DFT results

Compound & System & Functional & Remark & Result \\
\hline
amorphous indium gallium zinc oxide with an atomic ratio of In:Ga:Zn = 5:1:3 & In atom (bonded to 5 O; 3.90 Å from the defect) at interstitial H (charge -1; as a hydroxyl; nearest metals Zn at 2.6 Å, In at 2.6 Å, Zn at 3.0 Å, In at 3.0 Å and In at 3.2 Å) & r2SCAN & not checked against measurements; a learned potential made the glass; it may ionize in a larger cell; metals trap two of the electrons, and in HSE06 such forms are almost never as stable as charge +1; includes a lasting rearrangement of the glass; without the cell's charged background, about 0.2 eV higher per unit of positive charge; with the core hole its sign may differ & initial-state In 1s core-level binding energy shift relative to the In average in the defect-free film 0.63 eV; In 1s binding energy shift in the initial-state approximation, relative to the same atom without the defect 0.09 eV \\
amorphous In-Ga-Zn oxide (In:Ga:Zn = 1:3:6) & Zn atom (bonded to 4 O; 2.70 Å from the defect) at an O vacancy holding one H (charge +1; as H on metal; the missing O was bonded to 1 Ga and 3 Zn; nearest metals Ga at 1.7 Å, Zn at 2.1 Å, Zn at 2.4 Å, Zn at 2.8 Å and Zn at 3.3 Å) & HSE06 on r2SCAN geometries & such values missed their lab check; a learned potential made the glass & electric quadrupole interaction constant C_Q(⁶⁷Zn) 19.0 MHz \\
the gas-phase abstraction Ir(acac)(cod) + H → Ir(CH3C(O)CHC(CH2)O)(cod) + H2 & acac: acetylacetonate, cod: 1,5-cyclooctadiene & PBE0-D3(BJ)//ωB97X-D3(BJ) & the same calculation in ωB97M-V missed its lab check on transition metals' reaction enthalpies & ΔHr(T = 298 K) -37.1 kJ/mol \\
the gas-phase dissociative ionization e⁻ + SbH2(tBu) → SbH(tBu)⁺ (rearranged) + H + 2 e⁻ & - & ωB97M-V//ωB97X-D3(BJ) & not checked against measurements & thermodynamic threshold (T = 0 K) 10.33 eV \\